CHCHCHCC on Si-terminated CoSi₂(111) by RPBE//rev-vdW-DF2 (remark: the same calculation in rev-vdW-DF2 missed its lab check) => formation energy w.r.t. CH₄(g) + H₂(g) 8.18 eV
Mo(cyclo[CCHCHCHCH])Cp adsorbed on Mo(321) by optB88-vdW//rev-vdW-DF2 (remark: the same calculation in rev-vdW-DF2 missed its lab check) => E_f [reference phases: Mo(s), CH₄(g), H₂(g)] 7.69 eV
SiBrCl adsorbed on the Si-terminated (112) surface of tetragonal MoSi₂ by RPBE//rev-vdW-DF2 (remark: the same calculation in rev-vdW-DF2 missed its lab check) => formation energy ΔEf with respect to gaseous HCl, SiH₄, HBr and H₂ -1.52 eV
CHCHC adsorbed on Ni/Si-terminated NiSi(010) (axes b < a < c) by optB88-vdW//rev-vdW-DF2 (remark: the same calculation in rev-vdW-DF2 missed its lab check) => formation energy w.r.t. CH₄(g) + H₂(g) 3.06 eV